First-principles data

Ru/o-Hf$_{0.5}$Zr$_{0.5}$O$_2$/Ru stack in short circuit ((111)-oriented Pca2_1 film, (0001)-oriented metal), 6 cation planes thick, ordered alloy, hcp Ru strained to fit the film, abrupt single-domain model, polarization counted from cubic fluorite, polarized from bottom to top, with one O vacancy just under cation plane 2 from the bottom (by its place in the cubic fluorite), on a site that is threefold in the bulk, one per 45 Å², neutral cell; r2SCAN+rVV10 (remark: not checked against measurements; includes a local reversal of the film's polarization; the defect may be spread over several sites; includes a slide or shear of the stack); vacancy formation energy (relative to O2 at 0 K, uncorrected) 5.25 eV
rutile GeO$_2$, germanium-site iridium ($\mathrm{Ir_{Ge}}$), net spin moment: 1 μB for charge 0, 0 μB for charge -1; r2SCAN (remark: such values missed their lab check); relaxation energy (charge 0, from the geometry of charge -1) 0.70 eV; Huang Rhys factor (charge 0, from the geometry of charge -1) 8.7; effective phonon energy (charge 0, along the 0/-1 configuration coordinate) 72 meV; relaxation energy (charge -1, from the geometry of charge 0) 0.70 eV; Huang Rhys factor (charge -1, from the geometry of charge 0) 8.7; effective phonon energy (charge -1, along the 0/-1 configuration coordinate) 73 meV
a-InGaZnO$_4$, O atom (bonded to 2 Ga and 1 Zn; 2.73 Å from the defect) at an O vacancy with one H 2.6 Å away (charge -1; as H on metal; the missing O was bonded to 1 In, 1 Ga and 1 Zn; the metals nearest to the vacant site are In at 1.5 Å, Ga at 1.6 Å, Ga at 2.6 Å, Ga at 3.5 Å and Ga at 3.6 Å); r2SCAN (remark: such values missed their lab check; a learned potential made the glass; the structure isn't a minimum in HSE06; metals trap two of the electrons, and in HSE06 such forms are almost never as stable as charge +1); quadrupole coupling C_Q of ¹⁷O 4.13 MHz; field-gradient asymmetry η 0.42
amorphous In-Ga-Zn oxide (In:Ga:Zn = 4:2:3), O atom (bonded to 2 In and 1 Zn; 2.88 Å from the defect) at an O vacancy with one H 2.2 Å away (charge -1; as H on metal; the missing O was bonded to 1 In, 1 Ga and 2 Zn; the metals nearest to the vacant site are Zn at 1.4 Å, Ga at 1.5 Å, Zn at 2.0 Å, In at 2.4 Å and Zn at 3.4 Å); r2SCAN (remark: not checked against measurements; a learned potential made the glass; it may ionize in a larger cell; metals trap two of the electrons, and in HSE06 such forms are almost never as stable as charge +1; without the cell's charged background, about 0.2 eV higher per unit of positive charge; with the core hole its sign may differ); initial-state O 1s binding-energy shift (relative to its element's mean in the defect-free film) -0.38 eV; initial-state O 1s binding-energy shift (relative to the same atom without the defect) -0.03 eV
single interstitial Co atom in a-MgAl$_2$O$_4$, in charge state +3, E$_F$ = (E$_{VBM}$ + E$_{CBM}$)/2, averaged over the most favourable site per cell; HSE06 on r2SCAN geometries (remark: not checked against measurements; a learned potential made the glass); solution energy (against a free Co atom) -0.48 eV
a-Si:H with C_H = 10 at.% (simulation cell: H$_{12}$Si$_{108}$), reaction Si-Si + CH3OH → Si-OCH3 + H-Si of one molecule with one Si-Si bond, at one 2.43 Å bond picked for a low product, with the attacked Si bonded to 4 Si, and the leaving Si to 4 Si at angles of 62°, 91° and 119° to the bond; rev-vdW-DF2 on r2SCAN+rVV10 geometries (remark: barely checked against measurements; a learned potential made the glass; other bonds change too; some cells of the glass have a lower form; probably about 0.2 eV too low, to judge by coupled cluster on molecules; a higher saddle may lie on the way); transition-state energy (relative to the free gas and the empty glass) 1.64 eV
amorphous indium gallium zinc oxide with an atomic ratio of In:Ga:Zn = 1:1:2, Ga atom (bonded to 4 O; 3.39 Å from the defect) at interstitial H (charge -1; as H on metal; nearest metals Zn at 1.7 Å, In at 2.0 Å, In at 2.8 Å, Zn at 3.1 Å and Ga at 3.4 Å); r2SCAN (remark: such values missed their lab check; a learned potential made the glass; usually not the lowest form at this charge; the sign means little, as η is near 1); quadrupole coupling C_Q of ⁷¹Ga -10.5 MHz; field-gradient asymmetry η 0.99
wurtzite GaN, gallium-site mercury ($\mathrm{Hg_{Ga}}$), charge +1, spin 1, about Cs symmetry, nucleus: N with 3 Ga at 1.95 to 1.96 Å and 1 Hg at 2.29 Å, with the most spin, mean of 2 alike; HSE06; principal ¹⁴N hyperfine value (smallest in size) -2.35 MHz; principal ¹⁴N hyperfine value (middle in size) -3.51 MHz; principal ¹⁴N hyperfine value (largest in size) 36.5 MHz; core-polarization part of the isotropic ¹⁴N hyperfine coupling -14.0 MHz
C-type La$_2$O$_3$, lanthanum-site lead ($\mathrm{Pb_{La}}$), site 8a, first coordination shell 6 × O, average site–O distance 2.45 Å; r2SCAN; distance from the Pb atom to its nearest neighbour, O (charge +1) 2.26 Å; displacement of the Pb atom from the lattice site (charge +1) 0.01 Å; distance from the Pb atom to its nearest neighbour, O (charge -2) 2.54 Å; displacement of the Pb atom from the lattice site (charge -2) 0.43 Å; distance from the Pb atom to its nearest neighbour, O (charge -3) 2.54 Å; displacement of the Pb atom from the lattice site (charge -3) 0.75 Å
Mn substituting for Al at the Σ11 (113)[1-10] symmetric tilt grain boundary in L12 Al3Sc, substituting on the most open Al site, one solute atom per 1.11 nm²; r2SCAN (remark: not checked against measurements); segregation energy from a substitutional site in bulk Al3Sc (negative if bound) -0.08 eV
hafnon (HfSiO$_4$), silicon–vacancy complex ($\mathrm{Si_{Hf}}$–$\mathrm{V_{O}}$), charge -2, atom: O with 2 Si at 1.63 to 1.89 Å and 1 Hf at 2.23 Å, 1.9 Å from the defect; r2SCAN; Bader charge of O (ground state) -1.59 e; change in the Bader charge of O (from the perfect crystal) -0.11 e
a shorted capacitor of polar (Pca21) Hf0.5Zr0.5O2 (001) between O-ended IrO2(100) electrodes, 8 cation planes thick, ordered alloy, rutile IrO2 strained to fit the film, abrupt single-domain model, polarization counted from cubic fluorite, with 1/2 O removed for each outermost cation at its top interface; PBEsol on r2SCAN+rVV10 geometries (remark: not checked against measurements; an electrode reconstructed); difference between the polarities in the two interfaces' mean electron barrier (polarized up minus down) 0.72 eV; energy difference between the polarities (polarized up minus down) 0.15 J/m²
8-formula-unit CaTiO$_3$ perovskite supercell with 1 Sr substituted for Ca and 1 Zr for Ti, single SQS, zero stress, space group P1; HSE06 on r2SCAN+rVV10 geometries (remark: not checked against measurements); calculated band gap 4.0 eV
non-crystalline Ga-Zn oxide of metal composition Ga:Zn = 1:1, O atom (bonded to 2 Ga and 1 Zn at 1.84 to 1.91 Å), pristine structure from quench run 3; r2SCAN with semicore states (remark: such values missed their lab check; a learned potential made the glass); quadrupole coupling C_Q of ¹⁷O 5.98 MHz
reaction Si3H8* → SiH3SiH2* + SiH3* on Ru/Si-terminated CsCl-type RuSi(110) precovered with 2.1 tmm per nm², 0.97 nm² cell, tmm: trimethylenemethane; harmonic transition-state theory on optB88-vdW//rev-vdW-DF2 (remark: the same calculation in rev-vdW-DF2 missed its lab check on clean surfaces' barriers; an adsorbate has partly split; it may split as it lands; the barrier may be far too high, as the path may not begin at the reactant's lowest pose; the layer rearranges into a higher form than its reference, and a lower one may exist); log10 of the forward rate constant in s⁻¹ (200 °C) -4.7; log10 of the forward rate constant in s⁻¹ (300 °C) -1.4; log10 of the forward rate constant in s⁻¹ (400 °C) 0.9
β-Si$_3$N$_4$ (space group P6$_3$/m), phosphorus–phosphorus complex ($\mathrm{P_{Si}}$–$\mathrm{P_{Si}}$), spin magnetic moments of 1 and 0 μB in charge states +1 and 0, respectively, metastable in charge state +1; r2SCAN + one-dimensional multiphonon theory with HSE06 coupling (remark: it has rearranged away from the named sites; one charge is never the lowest (negative U); from an extrapolated curve; other routes probably dominate; depends on where the coupling is taken; such values missed their lab check badly, and real capture can be far faster); direct multiphonon capture cross-section at 300 K (electron capture at charge +1) 2.2e-20 cm²